Simulation summary

compound; system; theory; remark; (+1/0) charge transition level above the a-In₃GaZn₂O₈ VBM [eV]
O-deficient site (V_O) with added N close to the a-HfO₂/a-In₃GaZn₂O₈ interface; at a depth of 0.5 Å in amorphous In₃GaZn₂O₈ from interface 2; HISS; "one site in one model; a metastable level in HSE06; the glass itself may hold the carrier; the same calculation in HSE06 missed its lab check"; 2.87